DFT results

When an isolated pair of neutral Ca and Ge atoms (lowest electronic state found, relative to the separate atoms) is calculated with scalar-relativistic PBE0 (remark: not checked against measurements), the potential energy of interaction with the atoms 0.5 Å apart is 1178.3 eV, the potential energy of interaction with the atoms 0.6 Å apart is 638.6 eV, the potential energy of interaction with the atoms 0.7 Å apart is 379.6 eV, the potential energy of interaction with the atoms 0.8 Å apart is 242.3 eV, the potential energy of interaction with the atoms 0.9 Å apart is 160.5 eV and the potential energy of interaction with the atoms 1 Å apart is 106.0 eV.
When cyclo[C(C(C)(CH3))CHCHC(CO)CHCH](ads) → cyclo[C(C(C)(CH3))CHCHC(C)CHCH](ads) + O(ads) on Ru(10-11) is calculated with r²SCAN+rVV10//rev-vdW-DF2 (remark: the same calculation in rev-vdW-DF2 missed its lab check), the barrier height from the adsorbed reactant to the transition state is 1.14 eV.